[r2SCAN+rVV10] NaCl-type AgI: ρ = 6.97 g cm⁻³, energy above the lowest-energy combination of other phases = 13 meV atom⁻¹, cohesion energy = 2.57 eV atom⁻¹ [lab value: AgI (iodargyrite, P63mc): density = 5.683 g/cm³ (X-ray); AgI (phase not stated): cohesive energy = 109 kcal/mol]
[r2SCAN] LiIrGa₂ in Fm3̄m, cubic: ρ = 10.27 g cm⁻³, energy above the lowest-energy combination of other phases = -9 meV atom⁻¹, cohesion energy = 4.13 eV atom⁻¹, total DOS at the Fermi energy = 0.36 per eV per atom